First-principles data

low-density amorphous InGaZnO4 (5.24 g/cm³), O atom (bonded to 1 In and 2 Zn; to 1 In, 1 Ga and 1 Zn without the defect; 2.51 Å from the defect) at an O vacancy (charge +2; the missing O was bonded to 1 In and 3 Zn; nearest metals In at 2.2 Å, Zn at 2.3 Å, Zn at 2.4 Å, Zn at 2.5 Å and Ga at 3.6 Å) / r2SCAN meta-GGA (remark: such values missed their lab check; a learned potential made the glass; includes a lasting rearrangement of the glass) / ¹⁷O C_Q: 6.50 MHz / electric field gradient asymmetry parameter: 0.31
amorphous phase of In-Ga-Zn-O with 2:1:1 cation stoichiometry, O atom (bonded to 2 In and 1 Zn; to 2 In and 1 Ga without the defect; 2.14 Å from the defect) at an O vacancy (charge +2; the missing O was bonded to 2 In and 2 Zn; nearest metals Zn at 1.8 Å, Zn at 2.1 Å, In at 2.3 Å, In at 2.7 Å and Ga at 3.3 Å) / LAK on r2SCAN geometries (remark: such values missed their lab check; a learned potential made the glass; includes a lasting rearrangement of the glass) / ¹⁷O C_Q: 5.73 MHz